- orthorhombic S3 Te1 W2 (space group Pmn2_1, #31), sheet, 2-layer: r2SCAN+rVV10 (remark: doubtful) E_vac − E_CBM 3.33 eV